tetragonal Ta₃W₂ (I4/mmm), neutral Ta vacancy defect (8-fold site), calculated in a cell of 25 atoms by r²SCAN → density of states N(E) averaged over approximately E_F ± 0.4 eV 0.928 states/eV per atom
monoclinic Ag₇Al₅Y (C2), neutral antisite Ag on the Al sublattice (site 1 of 3), 26-atom supercell, referenced to the pure elements by MS0 (remark: doubtful: it includes the strain energy of another functional's geometry) → defect formation energy -0.12 eV
orthorhombic Ba₂O₅W (Pnma) by r²SCAN+D3(BJ)-ATM → ΔE_f -2.99 eV atom⁻¹
monoclinic AgBi₂F₈ (C2/m) by PBEsol → min. optical phonon freq. at Γ (imag. as negative) 46.14 cm^-1
BiNaSr, film with its surfaces parallel to the (101̄0) planes, ~7 Å thick, indexed on the ordered crystal's axes, outermost Sr replaced by Ca by HISS+SOC → theoretical minimum direct band gap 0.454 eV
tetragonal CN₃Zr₄ (110) surface (P4/mmm), film 4.6 angstroms in thickness by HSEsol → work function Φ 2.28 eV
orthorhombic AgCuGa₄VZr (Pmm2) by LDA → theoretical band gap 0.00 eV
trigonal MgS₃Sr₂ (101̄0) surface (P3̄m1), film 7.0 angstroms in thickness by r²SCAN → electron affinity χ 2.35 eV
hexagonal Ni₄Si₂Zr₃ (101̄0) surface (P6̄2m), film 16.3 angstroms in thickness by PBEsol → density of states N(E) averaged over approximately E_F ± 0.2 eV 0.955 states/eV per atom
MoMnCo2 (P4/mmm) by vdW-DF2 → density of states N(E) averaged over approximately E_F ± 0.4 eV 0.887 states/eV per atom, spin polarization near E_F -2.70 %, highest spin moment of any atom 1.182 Bohr magnetons
tetragonal Fe₄Si₂Zr (P4₂/mnm) by HSE06 → net spin moment 1.47 μB per atom
Ca3Ni7Si2 (C2/m) by r²SCAN → density of states N(E) averaged over approximately E_F ± 0.4 eV 0.531 states/eV per atom
L10 RhV, Ru replacing vanadium, 1 out of 16 by TM (remark: doubtful: the cells may be in different spin or electronic states, so their differences needn't come from the stated change) → density of states N(E) averaged over approximately E_F ± 0.4 eV 1.013 states/eV per atom
BaSn2Ge2 (I4/mmm), Ca substituting for Ba, 1 in 5 by rev-vdW-DF2 (remark: doubtful: it includes the strain energy of another functional's geometry) → energy of substitution 1.02 eV
hexagonal AlNiYb (101̄0) surface (P6̄2m), film 5.7 angstroms in thickness by r²SCAN+rVV10 (remark: doubtful) → density of states N(E) averaged over approximately E_F ± 0.2 eV 1.891 states/eV per atom
tetragonal Mo₆NbW (P4/mmm), neutral antisite Mo on the Nb sublattice, 32-atom supercell, referenced to the pure elements by HSE06 (remark: doubtful: it includes the strain energy of another functional's geometry) → defect formation energy 0.49 eV
tetragonal ordered CdS₀.₅Se₀.₅ (I4₁/amd), neutral Se vacancy defect, 32-atom supercell, referenced to the pure elements by PBEsol → defect formation energy 1.74 eV
tetragonal ordered Mg₀.₅Cd₀.₂₅Zn₀.₂₅Se (I4̄2m), S replacing Se, 1 out of 16 by DD-r²SCANH → theoretical largest energy gap near the Fermi level 3.350 eV, theoretical energy of the lowest unoccupied state relative to the highest occupied state 3.350 eV
Ti3Cr2N5 (Immm) by PBEsol → volume per atom 9.0 Å³ per atom
tetragonal Au₅Ta (P4/mmm) by r²SCAN → density of states N(E) averaged over approximately E_F ± 0.2 eV 0.457 states/eV per atom
NbS2 (R-3m), sheet, 4 layers by r²SCAN+D3(BJ) → mean nearest-neighbour (NN) spacing 2.472 angstrom, vertical distance between the top and bottom atoms 21.20 angstrom, mean spacing of neighbouring layers 6.048 angstrom
MgCdSTe (P3m1) by HISS → theoretical largest energy gap near the Fermi level 1.591 eV, theoretical energy of the lowest unoccupied state relative to the highest occupied state 1.591 eV
orthorhombic FeLa₃O₆ (Cmc2₁), N replacing O (site 3 of 4), 8.33% N substitution by LDA → M_tot per cell 9 Bohr magnetons, highest spin moment of any atom 3.893 Bohr magnetons
monoclinic TiS₃ (titanium trisulphide) (P2₁/m), Al replacing Ti, 1 out of 8 by SevenNet-0+D3(BJ) (machine-learned potential) → energy of substitution 2.15 eV
trigonal Co₈Ta₃W (P3m1), neutral Co vacancy defect (site 3 of 4), 36-atom supercell, referenced to the pure elements by PBEsol → defect formation energy 2.30 eV
rhombohedral CaO₈P₂Sr₂ (R3̄m) by PBEsol → bulk modulus B 100 GPa
rhombohedral Ag₂Cl₆Rh (R3̄) by BEEF-vdW → theoretical band gap 0.00 eV
orthorhombic FH₄K₅ (Immm) by HSE06 → ΔE_f -0.73 eV atom⁻¹
monoclinic Ba₂In₂O₅ (barium indium oxide) (C2/m), Mg replacing In, 1 out of 8 by r²SCAN → energy of substitution -0.40 eV
hexagonal AlC₃Ta₄ (P6₃/mmc), La replacing Ta (6-fold site), 4.17% La substitution by optB88-vdW → density of states N(E) averaged over approximately E_F ± 0.4 eV 0.269 states/eV per atom
TbB₂ (terbium diboride), film with its surfaces parallel to the (112̄0) planes, ~8 Å thick by PBEsol → density of states N(E) averaged over approximately E_F ± 0.2 eV 1.980 states/eV per atom, spin polarization near E_F -82.07 %, highest spin moment of any atom 6.058 Bohr magnetons
tetragonal SbTeY₂ (110) surface (P4/mmm), film 15.3 angstroms in thickness by HSE06 (remark: doubtful: it includes the strain energy of another functional's geometry) → surface formation energy 0.49 J/m2